B2H6 adsorbed on bare Cu2O(111), coverage 0.81 per nm², intact by r2SCAN+rVV10 (remark: not checked against measurements; at best metastable, as a reacted form is lower in r2SCAN+rVV10) → adsorption energy (negative if bound) -0.79 eV
SiCl4 adsorbed on Ni(111) by RPBE//rev-vdW-DF2 (remark: the same calculation in rev-vdW-DF2 missed its lab check) → adsorption energy (negative if bound) 0.34 eV, formation energy (against HCl(g), SiH4(g) and H2(g)) -2.41 eV
Mo(PF₃)₆ on Si-terminated tetragonal MoSi₂(112) in the presence of preadsorbed molybdenum (19.4 × 10¹⁴ atoms/cm²), slab cell with a surface area of 1.65 nm² by RPBE//rev-vdW-DF2 (remark: the same calculation in rev-vdW-DF2 missed its lab check on clean surfaces) → adsorption energy (negative if bound) 0.51 eV
GaMe3 adsorbed on Pt(111), with a quarter layer of O in fcc hollows (2×2), coverage 0.94 per nm², intact by vdW-DF2 (remark: not checked against measurements; at best metastable, as a reacted form is lower in r2SCAN+rVV10) → adsorption energy (negative if bound) -0.74 eV
Ir(acac)(CO)2 adsorbed on Ir(111) precovered with 7.4 O per nm², 1.61 nm² cell, acac: acetylacetonate by r2SCAN+rVV10//rev-vdW-DF2 (remark: the same calculation in rev-vdW-DF2 missed its lab check on clean surfaces) → adsorption energy (negative if bound) -2.44 eV, change in adsorption energy from the clean surface (positive if weaker) 1.13 eV
CH₃OH on the Ru(0001) surface at a 2,3-dimethyl-1,3-butadiene precoverage of 1.3 molecules nm⁻², 1.59 nm² cell, dmbd: 2,3-dimethylbutadiene by r2SCAN+rVV10//rev-vdW-DF2 (remark: the same calculation in rev-vdW-DF2 missed its lab check on clean surfaces) → adsorption energy (negative if bound) -0.78 eV
H₂O₂ on 1 ML H-capped Si(110) (one H atop each top Si), undissociated, 0.80 molecules/nm² by r2SCAN+rVV10 (remark: not checked against measurements; at best metastable, as a reacted form is lower in r2SCAN+rVV10) → adsorption energy (negative if bound) -0.23 eV
O2 adsorbed on α-quartz SiO2(0001) with 9.7 F per nm², coverage 0.70 per nm², intact by rev-vdW-DF2//r2SCAN+rVV10 (remark: not checked against measurements) → adsorption energy (negative if bound) -0.08 eV
EtOH adsorbed on Ge(100)-(2×1), with one SH and one H on each dimer, and every SH on the same side of the row, undissociated, 0.78 molecules/nm² by RPBE-D3//r2SCAN+rVV10 (remark: not checked against measurements) → adsorption energy (negative if bound) -0.47 eV
H₂ on Cp-precovered Mo(321) (2.4 Cp/nm²), slab cell with a surface area of 1.67 nm² by RPBE//rev-vdW-DF2 (remark: the same calculation in rev-vdW-DF2 missed its lab check on clean surfaces; the layer has a lower arrangement that the search missed) → adsorption energy (negative if bound) -0.20 eV
trisilylamine adsorbed on fluorinated anatase TiO2(101), with 5.2 terminal F and 5.2 bridging F per nm², coverage 0.86 per nm², intact by r2SCAN+rVV10 (remark: not checked against measurements; the gap nearly closes, so it's sensitive to the cell and method; at best metastable, as a reacted form is lower in r2SCAN+rVV10) → adsorption energy (negative if bound) -0.41 eV
Rh(acac)(CO)2 adsorbed on Rh(211) precovered with 11.2 B per nm², 1.78 nm² cell, acac: acetylacetonate by optB88-vdW//rev-vdW-DF2 (remark: the same calculation in rev-vdW-DF2 missed its lab check on clean surfaces; the surface itself rearranges) → adsorption energy (negative if bound) -3.37 eV
InMe3 adsorbed on AlN(10-10), with one OH on each top Al and one H on each top N, undissociated, 1.08 molecules/nm² by rev-vdW-DF2//r2SCAN+rVV10 (remark: not checked against measurements; the surface is metastable, as it has a lower form) → adsorption energy (negative if bound) -0.78 eV
SnCl₄ on clean monoclinic ZrO₂(1̄11), undissociated, 0.75 molecules/nm² by r2SCAN+rVV10 (remark: not checked against measurements) → adsorption energy (negative if bound) -2.76 eV
Si₂H₆ on clean GaN(101̄0), undissociated, 1.01 molecules/nm² by ωB97M-V//r2SCAN+rVV10 (remark: not checked against measurements; at best metastable, as a reacted form is lower in r2SCAN+rVV10) → adsorption energy (negative if bound) -0.79 eV
RuCp2 adsorbed on Al-terminated RuAl(100) precovered with 2.5 (Cp) per nm², slab cell with a surface area of 1.61 nm² by r2SCAN+rVV10//rev-vdW-DF2 (remark: the same calculation in rev-vdW-DF2 missed its lab check on clean surfaces) → adsorption energy (negative if bound) -0.71 eV, change in adsorption energy from the clean surface (positive if weaker) -0.12 eV